Calculated properties

Crystal, Space group, System, Functional, Remark, Isotropic hyperfine parameter a(⁶⁹Ga) [MHz], ⁶⁹Ga anisotropic hyperfine parameter b (A∥ = a + 2b) [MHz]
wurtzite GaN, P63mc, "Os on Ga's site, charge +2, spin 1/2, about Cs symmetry, nucleus: Ga with 4 N at 1.91 to 2.05 Å, 3.21 Å from the atom with the most spin, mean of 2 alike", PBEsol on HSE06 geometries, the isotropic part lacks core polarization, 56.3, 6.81